Computed values

r2SCAN+rVV10 gives Ag_6 on clean Ti-terminated TiN(111) (most favorable adsorption geometry found, cluster unreacted with the surface) (remark: this method missed its lab check; a larger cell may hold a lower, longer shape; the program warned about an electronic state; the slab's magnetism may be an artefact) an Eb/n relative to isolated adatoms (positive = attractive) of 0.20 eV and an adatom detachment energy (one atom, final state an isolated adatom) of 0.29 eV. PBEsol predicts that In_5 on the (101) surface of α-cristobalite SiO2 bearing 4.9 F atoms per nm² (most favorable adsorption geometry found, cluster unreacted with the surface) (remark: the same calculation in r2SCAN+rVV10 missed its lab check) has an Eb/n relative to isolated adatoms (positive = attractive) of 1.39 eV, an adatom detachment energy (one atom, final state an isolated adatom) of 1.89 eV and an average binding energy per atom of the supported cluster, free-atom reference (positive = bound) of 1.55 eV. r2SCAN+rVV10 gives a 6-atom Pd cluster on Si(111), with one CH3 on each top Si atom (lowest form found, unreacted with the surface) (remark: this method missed its lab check; may include a change of the surface itself; an atom lies within the surface; includes the cost of raising sunken adatoms to the surface; rests on an intact structure that is metastable against reacting with the surface) an Eb/n relative to isolated adatoms (positive = attractive) of -1.03 eV and an adatom detachment energy (one atom, final state an isolated adatom) of -0.65 eV.